Calculated properties

formula	symmetry	method	unscreened plasma energy of free electrons [eV]	least unscreened plasma energy over polarisations [eV]	lowest plasmon [eV]	sunlight absorbed by an opaque piece [%]	daylight through a 10 nm film [%]	width of hyperbolic range [eV]
MgRu₆As₄	#187	r²SCAN	3.05	2.63	21.93	45	26	0.00